Simulation summary

| crystal | space group | theory | calculated band gap E_g [eV] |
|---|---|---|---|
| boron orthophosphate (BPO₄) | C222₁ | evGW0 | 11.11 |
| cubic sodium tetraselenoantimonate | - | DFT-HSE06 | 1.93 |